Calculated properties

PBEsol gives ordered ZnSi0.75Ge0.25N2 in P1 (remark: doubtful) a directionally averaged hole effective mass (harmonic mean) of 1.642 m₀. GFN1-xTB (tight binding) gives SnGe2Si3C6 in P-62m (remark: doubtful) a directionally averaged hole effective mass (harmonic mean) of 0.870 m₀. r²SCAN predicts that Mg2Ge2C2SeS in Fmm2 (remark: doubtful) has a directionally averaged hole effective mass (harmonic mean) of 0.823 m₀. PBE+D3(BJ) predicts that a two-dimensional crystal of ordered HfSnS1.5Se2.5 in Cm (1-layer) has a directionally averaged hole effective mass (harmonic mean) of 0.325 m₀. GLLB-SC gives zinc silicon nitride in R3m a directionally averaged hole effective mass (harmonic mean) of 0.574 m₀. LDA gives ordered CsGeCl1.5Br1.5 in Cm (remark: doubtful: the gap is so narrow that the bands may be inverted) a directionally averaged hole effective mass (harmonic mean) of 0.029 m₀. r²SCAN predicts that Ga3Al2InN6 in P31m has a directionally averaged hole effective mass (harmonic mean) of 0.529 m₀, a G_H of 107.7 GPa, an aggregate Young's modulus Y (VRH) of 272.0 GPa, a frequency of the highest optical mode at Γ in the computed cell of 748.5 cm⁻¹, an alloy formation enthalpy from the P3m1 parent compounds GaAlN2 and GaInN2 of -24.03 meV per atom and a ν_VRH of 0.263. PBE+D3(BJ) predicts that a two-dimensional crystal of ordered In0.5Ga0.5S0.5Se0.5 in P3m1 (N = 3 layers) has a directionally averaged hole effective mass (harmonic mean) of 2.222 m₀. WC gives SiGe5C6 in P31m a directionally averaged hole effective mass (harmonic mean) of 0.448 m₀. LDA gives Sn3ZnO4 in Pmm2 a directionally averaged hole effective mass (harmonic mean) of 0.693 m₀. rev-vdW-DF2 gives WMo3Te3S2Se3 in Pm a directionally averaged hole effective mass (harmonic mean) of 1.328 m₀ and an alloy formation enthalpy from the Pm parent compounds WMo3S5Se3 and WMo3Te5Se3 of 15.68 meV per atom. LDA gives ordered Al0.5Ga0.5N in R-3m (remark: doubtful) a directionally averaged hole effective mass (harmonic mean) of 0.952 m₀.